Simulation summary

Bis(diethylamino)silane adsorbed on a full inhibitor layer of (dimethylamino)trimethylsilane (bound by SiMe3(NMe2) + H* → SiC3H9* + C2H7N; 2.8 per nm²), less one molecule per cell, on a-SiO$_2$ with an OH site density of 4.1 sites/nm² (1.45 nm² supercell, gas pressure 10 Pa) was studied in transition-state theory on rev-vdW-DF2//r2SCAN+rVV10 (remark: not checked against measurements; one patch of a glass that a learned potential made; the slab has a lower form; with estimated vibrations), where its base-10 logarithm of the equilibrium fractional coverage of the intact adsorbate at 250 °C, without reactions equals -9.6.